Simulation summary

* Ca<sub>3</sub>Ag<sub>8</sub>PbV<sub>16</sub>O<sub>48</sub> (P422), (001) slab: DFT-r2SCAN surface energy 0.65 J/m²
* Ti<sub>7</sub>GeO<sub>16</sub> (Cm): DFT-r2SCAN volume 11.3 Å³ per atom
* Cs<sub>2</sub>AgScCl<sub>6</sub> (Fm-3m): r²SCAN+rVV10 volume 27.9 Å³ per atom
* Na<sub>2</sub>ZrSe<sub>2</sub> (P-3m1): r²SCAN+rVV10 shear modulus 14 GPa, Young's modulus 37 GPa